Computed values

Compound	Case	Method	Remark	IR band intensity per simulation cell (electric field along the surface normal) [km/mol]
low-cristobalite SiO2(101) (single-silanol coverage: 4.9 nm⁻²)	band of the bend of OH bonded to Si (mixed with the Si-O stretch of OH bonded to Si; motion of the slab's own bonds; 3 modes per cell) at the reacting site before the step O-H* + Si(nPr)(OMe)3 → O-Si(nPr)(OMe)2* + MeOH, cell area 1.6 nm²	rev-vdW-DF2	not checked against measurements	27